Computed values

compound & symmetry & case & method & remark & result \\
\hline
slab model of the monoclinic ZrO2 (-101) surface (P21/c, free-standing, 8 cation layers) & - & with 1 H2O taken up on each face per 35 Å² cell & r²SCAN+rVV10 & not checked against measurements & surface stress along the cell's 5.23 Å edge (positive if tensile) 0.66 N/m; surface stress perpendicular to the cell's 5.23 Å edge (positive if tensile) 2.03 N/m; magnitude of the shear surface stress along the cell's 5.23 Å edge 0.01 N/m \\
gaseous InH(OiPr) & - & name: hydrido(isopropoxo)indium & ωB97M-V//ωB97X-D3(BJ) & not checked against measurements & vertical ionization energy 7.70 eV; adiabatic ionization energy 6.69 eV; vertical electron affinity 1.32 eV; adiabatic electron affinity 1.88 eV; anion vertical detachment energy 2.26 eV \\
gaseous ZrH2F⁺ & - & singlet, cation of: fluorodihydridozirconium & ωB97X-D3(BJ) & - & Zr-H distance (center to ligand) 1.788 Å; Zr-F distance 1.823 Å; F-Zr-H angle 104 degrees; H-Zr-H angle 108 degrees \\
gas-phase reaction cyclo[C(CH2CH3)(SiCl3)CHCHCHCH] → EtCp + SiCl3 & - & - & a collision-limit estimate on r²SCAN-D4//PBE0-D3(BJ) with Lindemann falloff & not checked against measurements & log10 of an upper bound on the rate constant in s⁻¹ (300 °C, in 100 Pa of N2) -3.7 \\
bare TiN(100) versus amorphous SiO2 with 4.1 OH per nm² & - & initial uptake of dichlorobis(cyclopentadienyl)hafnium with no inhibitor, precursor at 10 Pa & transition-state theory on r²SCAN+rVV10 (no better than guessing on published processes) & this method missed its lab check on sticking probabilities; first steps on ideal surfaces, not a film's selectivity; one patch of a glass that a learned potential made; the limits are for a further step that takes 1 s or no time; the reference surface relaxed to a lower form; the slab has a lower form; this approach missed its lab check on selectivity; uptake on SiO2 may be too low; uptake on TiN(100) may be too low & lower limit of log10 of the uptake rate on TiN(100) over that on SiO2 (150 °C) -4.1; lower limit of log10 of the uptake rate on TiN(100) over that on SiO2 (250 °C) -1.3; lower limit of log10 of the uptake rate on TiN(100) over that on SiO2 (350 °C) -0.7; upper limit of log10 of the uptake rate on TiN(100) over that on SiO2 (150 °C) 2.0; upper limit of log10 of the uptake rate on TiN(100) over that on SiO2 (250 °C) 3.0; upper limit of log10 of the uptake rate on TiN(100) over that on SiO2 (350 °C) 3.6 \\
NH3/InP(110), clean surface & - & coverage 0.68 per nm², intact & RPBE-D3//r²SCAN+rVV10 & the same calculation in r2SCAN+rVV10 missed its lab check & adsorption energy (negative if bound) -1.03 eV \\
neutral Nb atom interacting with a neutral Xe atom in vacuum & - & lowest electronic state found, relative to the separate atoms & scalar-relativistic MP2 & not checked against measurements & interaction energy (0.35 Å apart) 8531.2 eV; interaction energy (0.4 Å apart) 5867.1 eV; interaction energy (0.45 Å apart) 4224.6 eV; interaction energy (0.5 Å apart) 3147.1 eV; interaction energy (0.6 Å apart) 1816.1 eV; interaction energy (0.7 Å apart) 1058.6 eV \\
tetragonal (P42/nmc) ZrO2 with Nb on 3.12% of the cation sites and N on 1.56% of the anion sites & - & stress-free, one quasi-random Zr31NbO63N cell & r²SCAN+rVV10 & - & volume per cation site 33.57 Å³ \\
N on S's site in free-standing monolayer WS2 (2H) under 2% biaxial compression & - & - & r²SCAN+rVV10 & a lower bound, as the guest's own compounds aren't counted; not checked against measurements & formation energy when neutral (W-rich, with N from N2 gas) 0.29 eV; formation energy when neutral (S-rich, with N from N2 gas) 1.54 eV \\
amorphous indium gallium zinc oxide with an atomic ratio of In:Ga:Zn = 1:1:2 & - & Ga atom (neighbours O at 1.80, 1.83 and 1.87 Å; nearest metal Zn at 2.75 Å; 1.88 Å from the defect) with the most spin in its sphere at an O vacancy (charge +1; the missing O was bonded to 1 In, 1 Ga and 2 Zn; nearest metals Zn at 1.8 Å, Ga at 1.9 Å, In at 2.2 Å, Zn at 2.4 Å and In at 3.4 Å) & DFT-r2SCAN & not checked against measurements; a learned potential made the glass; it may ionize in a larger cell; this method's Ga and In couplings were 30 to 70% too small in two measured radicals; the isotropic part lacks core polarization; this form is never the stable one in HSE06 & isotropic ⁶⁹Ga hyperfine coupling 938 MHz; principal ⁶⁹Ga hyperfine value (smallest in size) 885 MHz; principal ⁶⁹Ga hyperfine value (middle in size) 888 MHz; principal ⁶⁹Ga hyperfine value (largest in size) 1040 MHz \\
amorphous indium gallium zinc oxide with an atomic ratio of In:Ga:Zn = 3:2:1 & - & Ga atom (bonded to 4 O; 3.70 Å from the defect) at an O vacancy (charge 0; the missing O was bonded to 2 In and 2 Ga; nearest metals In at 1.9 Å, Ga at 2.2 Å, In at 2.3 Å, Ga at 2.4 Å and In at 2.9 Å) & HSE06 on r²SCAN geometries & such values missed their lab check; a learned potential made the glass & quadrupole coupling C_Q of ⁷¹Ga 24.6 MHz \\
one Cu atom on defect-free freestanding single-layer 1T-PtSe2 & - & - & HSE06+rVV10 on r²SCAN+rVV10 geometries & not checked against measurements & barrier to pass through the sheet from where it lands 1.53 eV; barrier to pass through the sheet from its deepest site 1.56 eV \\
first intermediate in the aqueous cleavage of the Ge-Ge bond of Ge(GeH3)(OH)2-GeH3 (a cluster model of germanium) by water (helped by F⁻) & - & 3 further explicit waters, etchant at 1 mol/L, direct path with no adduct; at this point: with the bond broken and a new group on the center & ωB97M-V/SMD//B3LYP-D4 & - & intrinsic atomic orbital charge on the central Ge 1.33 e; intrinsic atomic orbital charge on the leaving Ge -0.38 e \\
surface reaction CH3NHCH_ads → CH3NHC_ads + H_ads on single-crystal Co(0001) & - & - & harmonic transition-state theory on RPBE//rev-vdW-DF2 & - & log10 of the forward rate constant in s⁻¹ (200 °C) 13.0; log10 of the forward rate constant in s⁻¹ (300 °C) 13.1; log10 of the forward rate constant in s⁻¹ (400 °C) 13.1; log10 of the backward rate constant in s⁻¹ (300 °C, per site at unit coverages) 5.1 \\
an isolated pair of neutral Be and Lu atoms & - & lowest electronic state found, spin-unrestricted & scalar-relativistic ωB97M-V & unlike r2SCAN's & net number of unpaired spins (0.3 Å apart) 1; net number of unpaired spins (0.35 Å apart) 1; net number of unpaired spins (2.2 Å apart) 1 \\
neutral Nb atom interacting with a neutral Hg atom in vacuum & - & lowest electronic state found, head-on collision, by centre-of-mass energy & scalar-relativistic r²SCAN & not checked against measurements & distance of closest approach (at 1000 eV) 0.735 Å; distance of closest approach (at 3000 eV) 0.536 Å \\
gas-phase dissociative ionization e⁻ + FeCpCl(CO)2 → FeCl(CO)2⁺ + Cp + 2 e⁻ & - & - & B2GP-PLYP-D3(BJ)//ωB97X-D3(BJ) & not checked against measurements & thermochemical threshold energy at 0 K 11.02 eV \\
HfF4 on mono-Cl-terminated Si(100)-(2×1), both dimer atoms carrying one Cl each & - & coverage 0.85 per nm², intact & rev-vdW-DF2//r²SCAN+rVV10 & not checked against measurements; at best metastable, as a reacted form is lower in r2SCAN+rVV10 & adsorption energy (negative if bound) -0.37 eV \\
C & Fd-3m, #227 & in shear on (001) along [100], other stresses relaxed & RPBE & the same calculation in r2SCAN missed its lab check; in r2SCAN an instability sets in before the peak & ideal shear strength (first peak of the true stress) 123.1 GPa \\
dissociation of adsorbed SiH2Cl into SiH2* and Cl* on Si-terminated TaSi2(10-12) & - & - & RPBE//rev-vdW-DF2 & not checked against measurements & reaction energy (each species adsorbed separately) -0.32 eV \\
amorphous In-Ga-Zn oxide (In:Ga:Zn = 5:1:6) & - & 14 O atoms (those within 4 Å of the defect) at an O vacancy holding one H (charge -1; as H on metal; the missing O was bonded to 4 In; nearest metals In at 1.7 Å, In at 2.2 Å, In at 2.3 Å, In at 2.6 Å and In at 3.7 Å) & DFT-r2SCAN & not checked against measurements; a learned potential made the glass; it may ionize in a larger cell; metals trap two of the electrons, and in HSE06 such forms are almost never as stable as charge +1; without the cell's charged background, about 0.2 eV higher per unit of positive charge & mean initial-state O 1s binding-energy shift (relative to the same atoms without the defect) -0.03 eV \\
β-ZrF4(100) + 1 ZrF4 unit & - & reaction Zr* + F* + HNMe2(g) → Zr(NMe2)* + HF(g) at the added Zr atom (originally bonded to 6 F), 1.54 nm² cell & r²SCAN+rVV10 & not checked against measurements & reaction energy of the ligand's uptake 0.75 eV \\
the gas-phase dissociation TiCl3(OCH2CF3)⁻ → TiCl2(OCH2CF3) + Cl⁻ & - & - & ωB97M-V//ωB97X-D3(BJ) & not checked against measurements & dissociation energy at 0 K 2.99 eV \\
ZrO2:Si (polar orthorhombic, Pca2_1) with Si on 6.25% of cation sites and 1.56% of O sites vacant, the vacancies uncompensated & - & stress-free, one quasi-random Zr30Si2O63 cell, uniform polarization reversal with the polar and spacer layers swapping roles & DFT (LDA) & not checked against measurements & switching barrier 33.9 meV per formula unit; energy of the reversed state relative to the start, with the dopants left in place 26.0 meV per formula unit; spontaneous polarization (half the charge switched along c) 45.8 μC/cm² \\